DFT results

ordered Zr0.5Ti0.5Si2 (F222), uniaxial strain ∥ [100]: +2.4%; PBE; lattice constant a: 5.090 Å; lattice constant b: 8.490 Å; lattice constant c: 8.753 Å; density: 4.415 g/cm³; mean distance to the nearest neighbour: 2.612 Å; shortest distance from Ti to its first shell of neighbours: 2.645 Å
W4MoN5 (P-6m2), +1% uniaxial strain along [0001]; PBEsol; density of states within about 0.2 eV of the Fermi level: 0.563 states/eV per atom; energy relative to the unstrained cell: 1.692 meV/atom; uniaxial stress, positive in tension: 5.679 GPa
ordered LaAl1.5In0.5 (Pmm2), (001) in-plane biaxial strain of +1%; PBEsol; lattice constant a: 3.862 Å; lattice constant b: 4.739 Å; lattice constant c: 8.105 Å; density: 5.302 g/cm³; mean distance to the nearest neighbour: 2.878 Å; shortest distance from In to its first shell of neighbours: 2.752 Å
LaNdO3 (P3m1), (0001) in-plane biaxial strain of -1%; SevenNet-0+D3(BJ) (machine-learned potential); energy relative to the unstrained cell: 2.110 meV/atom; mean in-plane stress, positive in tension: -2.204 GPa
GePb7 (P-43m); SCAN; density of states within about 0.2 eV of the Fermi level: 0.210 states/eV per atom
ordered Sn0.5Si0.5O2 (Cmmm), (010) in-plane biaxial strain of +2%; PBE; energy relative to the unstrained cell: 15.74 meV/atom; mean in-plane stress, positive in tension: 12.17 GPa
ZrWO5 (Pm), (001) in-plane biaxial strain of -1%; PBEsol; mean electron mass: 0.70 electron masses
Ca2TiMoO6 (P4/mmm); r2SCAN (remark: doubtful: it includes the strain energy of another functional's geometry); energy of formation: -2.99 eV per atom
MoCo3GeSi3 (R3), 4 GPa; LDA; volume: 11.6 Å³ per atom
CaY6Li (P-6m2); PET-OMAD-S (machine-learned potential) (remark: without LO-TO splitting); top optical phonon: 264 cm⁻¹
MnFeNi6 (P4/mmm); LDA; net moment: 1.21 μB per atom
ordered CoPdSi0.5Ge0.5 (P-6m2), 4 GPa; revPBE; density of states within about 0.2 eV of the Fermi level: 0.598 states/eV per atom